{"compound": "TlOBr", "space_group": "R-3m, rhombohedral", "method": "r2SCAN+rVV10", "energy relative to competing phases [meV atom⁻¹]": 25}
{"compound": "Ba(IO₃)₂", "space_group": "C2/c, monoclinic", "method": "GGA-PBE", "energy relative to competing phases [meV atom⁻¹]": -149}
{"compound": "Hg₂CdS₃", "space_group": "C2, monoclinic", "method": "r²SCAN", "energy relative to competing phases [meV atom⁻¹]": 25}
{"compound": "PbFeGaO₄", "space_group": "C2, monoclinic", "method": "r2SCAN+U", "energy relative to competing phases [meV atom⁻¹]": 25}
{"compound": "SnSi₃S₈", "space_group": "P1, triclinic", "method": "r2SCAN+rVV10", "energy relative to competing phases [meV atom⁻¹]": 30}
{"compound": "Pb₂PtI₆", "space_group": "P2₁/c, monoclinic", "method": "r2SCAN+rVV10", "energy relative to competing phases [meV atom⁻¹]": 34}
{"compound": "HgIBr", "space_group": "Pnma", "method": "r2SCAN+D4", "energy relative to competing phases [meV atom⁻¹]": 12}
{"compound": "CoF₃", "space_group": "C2/m, monoclinic", "method": "r2SCAN+U", "energy relative to competing phases [meV atom⁻¹]": 7}
{"compound": "Ba2NiRhO6", "space_group": "R-3m", "method": "r2SCAN+U", "energy relative to competing phases [meV atom⁻¹]": 3, "density of states at the Fermi energy [per eV per atom]": 0.45}
{"compound": "Pd6As2Se11", "space_group": "P1", "method": "r²SCAN", "energy relative to competing phases [meV atom⁻¹]": 38}
{"compound": "Ho2S3", "space_group": "R-3", "method": "r2SCAN+rVV10", "energy relative to competing phases [meV atom⁻¹]": 39}
{"compound": "FeTi2VO7", "space_group": "P-1", "method": "r2SCAN+U", "energy relative to competing phases [meV atom⁻¹]": 25}
{"compound": "Si₂O₃Br₂", "space_group": "C2, monoclinic", "method": "rev-vdW-DF2", "energy relative to competing phases [meV atom⁻¹]": 40}
{"compound": "BiHgO₂I", "space_group": "P4mm, tetragonal", "method": "r2SCAN+rVV10", "energy relative to competing phases [meV atom⁻¹]": 56}
{"compound": "AgCuF₅", "space_group": "P-1, triclinic", "method": "r²SCAN", "energy relative to competing phases [meV atom⁻¹]": -6}
{"compound": "Lu₄Ag₄O₉", "space_group": "Cm, monoclinic", "method": "r²SCAN", "energy relative to competing phases [meV atom⁻¹]": 51}